First-principles data

YAG (yttrium aluminium garnet), point defect Sc_Y, 1/12 substitution
functional: PBEsol
substitution energy: 0.68 eV

magnesium monosulfide (space group Pmmn), point defect Ca_Mg (site 2 of 2), 1/24 substitution
functional: LDA
remark: doubtful: it includes the strain energy of another functional's geometry
substitution energy: -0.93 eV

Mg2ScPd (space group Cmcm), point defect Ta_Sc, 1/6 substitution
functional: LAK
remark: doubtful: it includes the strain energy of another functional's geometry
substitution energy: 2.20 eV

RbInBiH (space group R3m), Te substituting for Bi, 1 in 8
functional: HSE06
remark: doubtful: it includes the strain energy of another functional's geometry
substitution energy: -0.34 eV

La4AgGa (space group P4/mcc), point defect Hf_La, 1/16 substitution
functional: optB88-vdW
substitution energy: 0.90 eV

VRuPtNi (space group Pmmm), point defect Nb_V, 1/8 substitution
functional: vdW-DF2
remark: doubtful: it includes the strain energy of another functional's geometry
substitution energy: -0.41 eV

MgGa2Se2Te2 (space group C2), point defect In_Mg, 1/5 substitution
functional: r2SCAN
remark: doubtful
substitution energy: 2.14 eV

ordered Ga0.5Al0.5Sb (space group C222), point defect As_Sb, 1/16 substitution
functional: LDA
remark: doubtful: it includes the strain energy of another functional's geometry
substitution energy: -0.13 eV

MgHgZnTe3 (space group Cm), Cu substituting for Hg, 1 in 6
functional: HSE06
remark: doubtful: it includes the strain energy of another functional's geometry
substitution energy: 0.95 eV

tin monoarsenide, point defect Al_As in a sheet, 1/18 substitution
functional: PBEsol
substitution energy: 1.46 eV

hexagonal digallium trisulfide, point defect C_S (site 3 of 3), 1/18 substitution
functional: r2SCAN+rVV10
substitution energy: 5.06 eV

epsilon-indium(II) selenide (space group P-6m2), point defect Sr_In (site 2 of 2), 1/16 substitution
functional: r2SCAN+rVV10
substitution energy: -0.47 eV